Al₂O₃ in R-3, no. 148, Cd-for-Al substitution (CdAl) (site 2 of 3), 1/16 substitution
functional: PBE
remark: doubtful
substitution energy: 7.69 eV